| Formula | Space group | System | Theory | Conduction band minimum below the vacuum level [eV] |
|---|---|---|---|---|
| Pb2SeTe | P-1 | (001) surface, 7.3 Å film | HSE06@PBE | 3.74 |
| GaAlAsSb | #156 | (11-20)-oriented surface, t_film = 6.2 Å | PBEsol | 4.69 |
| HfSi2C3 | #36 | (110)-oriented surface, t_film = 14.9 Å | r2SCAN | 3.12 |
| LaSi2TaO8 | #119 | (100)-oriented surface, t_film = 3.4 Å | r2SCAN | 4.72 |